## rhombohedral scandium yttrium aluminum oxide Sc2YAlO6 in R-3, rhombohedral
DFT (PBEsol) results
long-wavelength refractive index (mean over directions): 2.062
birefringence (extraordinary less ordinary index): -0.226